At the DFT-r2SCAN level, Ti8IrPt7Ge8 in F-43m shows a bulk modulus B0 of 169 GPa.